Simulation summary

Within r2SCAN+rVV10, a Ru atom (bonded to 5 C, and to 2 Cu of the surface) of intact adsorbed tricarbonyl(1,3-cyclohexadiene)ruthenium on clean Cu(111) (coverage 1.14 per nm²) (remark: partly dissociated, with a bond stretched by over 18%; at best metastable, as a reacted form is lower) is found to have a min. Ru-C bond distance of 1.87 angstrom, a maximum Ru–C bond length of 2.50 angstrom, a minimum Ru–Cu bond distance to the substrate of 2.55 angstrom, a largest Ru(adsorbate)–Cu(surface) bond distance of 2.57 angstrom and a z coordinate relative to the highest non-hydrogen atom of the slab without adsorbate of 2.1 angstrom.
Within r2SCAN+rVV10, a Ru atom (in a molecule with no bond to the surface; bonded to 10 C) of intact adsorbed RuCp2 on amorphous Al2O3 with 7.2 OH groups/nm² (coverage 0.90 per nm²) (remark: one small patch, and a learned potential made the glass; the surface is metastable, as it has a lower form) is found to have a min. Ru-C bond distance of 2.17 angstrom, a maximum Ru–C bond length of 2.19 angstrom and a z coordinate relative to the highest non-hydrogen atom of the slab without adsorbate of 1.5 angstrom.